low-density amorphous structure of InGaZnO4 at 4.75 grams per cubic centimetre, O atom (bonded to 1 In and 2 Ga at 1.84 to 2.11 Å), pristine structure from quench run 2 | HSE06 on r2SCAN geometries (remark: such values missed their lab check; a learned potential made the glass) | quadrupole coupling C_Q of ¹⁷O: 5.10 MHz
amorphous In-Ga mixed oxide with a molar In-to-Ga ratio of 1:2, O atom (bonded to 2 In and 1 Ga; to 2 In and 2 Ga without the defect; 3.83 Å from the defect) at an O vacancy holding one H (charge +1; as H on metal; the missing O was bonded to 2 In and 1 Ga; nearest metals Ga at 1.9 Å, In at 2.2 Å, In at 2.4 Å, Ga at 3.0 Å and Ga at 3.4 Å) | LAK on r2SCAN geometries (remark: such values missed their lab check; a learned potential made the glass) | quadrupole coupling C_Q of ¹⁷O: 3.87 MHz
amorphous In-Zn mixed oxide with a molar In-to-Zn ratio of 1:5, O atom (bonded to 4 Zn at 1.93 to 2.18 Å), pristine structure from quench run 2 | r2SCAN with semicore states (remark: such values missed their lab check; a learned potential made the glass) | quadrupole coupling C_Q of ¹⁷O: 3.44 MHz
amorphous In-Zn oxide (In:Zn = 5:1), O atom (bonded to 3 In and 1 Zn at 2.05 to 2.35 Å), defect-free, quenched sample 1 | LAK on r2SCAN geometries (remark: such values missed their lab check; a learned potential made the glass; the sign means little, as η is near 1) | quadrupole coupling C_Q of ¹⁷O: 3.28 MHz
amorphous phase of In-Ga-Zn-O with 2:1:1 cation stoichiometry, O atom (bonded to 1 In and 2 Ga at 1.89 to 2.09 Å), pristine structure from quench run 3 | r2SCAN with semicore states (remark: such values missed their lab check; a learned potential made the glass) | quadrupole coupling C_Q of ¹⁷O: 4.31 MHz
amorphous phase of In-Ga-Zn-O with 1:3:2 cation stoichiometry, O atom (bonded to 1 In and 2 Ga at 1.84 to 2.12 Å), pristine structure from quench run 5 | HSE06 on r2SCAN geometries (remark: such values missed their lab check; a learned potential made the glass) | quadrupole coupling C_Q of ¹⁷O: 6.20 MHz
amorphous In-Ga-Zn oxide (In:Ga:Zn = 3:1:2), O atom (bonded to 2 In and 2 Zn; 3.08 Å from the defect) at an O vacancy holding one H (charge +1; as H on metal; the missing O was bonded to 1 In, 1 Ga and 2 Zn; nearest metals Zn at 2.0 Å, Zn at 2.0 Å, In at 2.5 Å, Ga at 2.9 Å and Ga at 3.2 Å) | DFT-r2SCAN (remark: such values missed their lab check; a learned potential made the glass; the sign means little, as η is near 1) | quadrupole coupling C_Q of ¹⁷O: -1.45 MHz | field-gradient asymmetry η: 0.95
amorphous phase of In-Ga-Zn-O with 2:1:2 cation stoichiometry, O atom (bonded to 1 In and 2 Zn at 1.90 to 2.10 Å), pristine structure from quench run 4 | DFT-r2SCAN (remark: such values missed their lab check; a learned potential made the glass) | quadrupole coupling C_Q of ¹⁷O: 4.16 MHz | field-gradient asymmetry η: 0.88
amorphous In-Zn oxide (In:Zn = 2:1), O atom (bonded to 4 In; 3.00 Å from the defect) at interstitial H (charge -1; as H on metal; nearest metals Zn at 1.7 Å, In at 1.8 Å, Zn at 3.0 Å, In at 3.2 Å and In at 3.3 Å) | DFT-r2SCAN (remark: such values missed their lab check; a learned potential made the glass; usually not the lowest form at this charge) | quadrupole coupling C_Q of ¹⁷O: -2.74 MHz | field-gradient asymmetry η: 0.54
amorphous In-Ga-Zn oxide (In:Ga:Zn = 1:2:1), O atom (bonded to 3 In and 1 Zn; 3.37 Å from the defect) at an O vacancy (charge +2; the missing O was bonded to 2 In and 1 Ga; nearest metals In at 2.4 Å, Ga at 2.6 Å, Ga at 2.8 Å, In at 3.0 Å and Ga at 3.2 Å) | HSE06 on r2SCAN geometries (remark: such values missed their lab check; a learned potential made the glass) | quadrupole coupling C_Q of ¹⁷O: -3.91 MHz
amorphous In-Ga mixed oxide with a molar In-to-Ga ratio of 1:1, O atom (bonded to 2 In and 1 Ga; 2.61 Å from the defect) at an O vacancy holding one H (charge -1; as H on metal; the missing O was bonded to 1 In and 2 Ga; nearest metals In at 1.5 Å, Ga at 1.7 Å, Ga at 2.7 Å, Ga at 3.5 Å and In at 3.7 Å) | HSE06 on r2SCAN geometries (remark: such values missed their lab check; a learned potential made the glass; metals trap two of the electrons, and in HSE06 such forms are almost never as stable as charge +1) | quadrupole coupling C_Q of ¹⁷O: 4.51 MHz
amorphous phase of In-Ga-Zn-O with 1:3:6 cation stoichiometry, O atom (bonded to 1 In and 3 Zn at 1.90 to 2.15 Å), pristine structure from quench run 4 | HSE06 on r2SCAN geometries (remark: such values missed their lab check; a learned potential made the glass) | quadrupole coupling C_Q of ¹⁷O: -3.26 MHz
amorphous phase of In-Ga-Zn-O with 2:2:1 cation stoichiometry, O atom (of a hydroxyl; neighbours Zn at 1.98 Å (which has 4 O), In at 2.16 Å (5 O); H at 0.983 Å; 0.98 Å from the defect) at interstitial H (charge -1; as a hydroxyl; nearest metals In at 2.5 Å, Zn at 2.5 Å, In at 2.9 Å, Zn at 3.0 Å and In at 3.2 Å) | LAK on r2SCAN geometries (remark: such values missed their lab check; a learned potential made the glass; metals trap two of the electrons, and in HSE06 such forms are almost never as stable as charge +1; includes a lasting rearrangement of the glass) | quadrupole coupling C_Q of ¹⁷O: 5.35 MHz | field-gradient asymmetry η: 0.85
amorphous In-Ga-Zn oxide (In:Ga:Zn = 5:1:3), O atom (bonded to 3 In and 1 Zn; 3.49 Å from the defect) at an O vacancy holding one H (charge -1; as H on metal; the missing O was bonded to 3 In and 1 Zn; nearest metals In at 1.9 Å, Zn at 2.3 Å, In at 2.3 Å, In at 2.5 Å and In at 3.7 Å) | HSE06 on r2SCAN geometries (remark: such values missed their lab check; a learned potential made the glass; it may ionize in a larger cell; metals trap two of the electrons, and in HSE06 such forms are almost never as stable as charge +1) | quadrupole coupling C_Q of ¹⁷O: 2.35 MHz
non-crystalline In2O3, O atom (bonded to 4 In; 3.23 Å from the defect) at an O vacancy holding two H (charge 0; as two H on metals; the missing O was bonded to 4 In; nearest metals In at 2.0 Å, In at 2.2 Å, In at 2.3 Å, In at 2.6 Å and In at 3.7 Å) | LAK on r2SCAN geometries (remark: such values missed their lab check; a learned potential made the glass) | quadrupole coupling C_Q of ¹⁷O: -2.63 MHz